Simulation summary

amorphous InGaZnO4 of low density (5.53 g/cm³), O atom (bonded to 1 In, 1 Ga and 1 Zn; to 2 In, 1 Ga and 1 Zn without the defect; 2.86 Å from the defect) at interstitial H (charge -1; as a hydroxyl; nearest metals Ga at 2.4 Å, Zn at 2.5 Å, In at 3.1 Å, Ga at 3.4 Å and Zn at 3.6 Å) by r2SCAN (remark: not checked against measurements; a learned potential made the glass; metals trap two of the electrons, and in HSE06 such forms are almost never as stable as charge +1; includes a lasting rearrangement of the glass; without the cell's charged background, about 0.2 eV higher per unit of positive charge; with the core hole its sign may differ) => initial-state O 1s binding-energy shift (relative to its element's mean in the defect-free film) 0.02 eV, initial-state O 1s binding-energy shift (relative to the same atom without the defect) -0.31 eV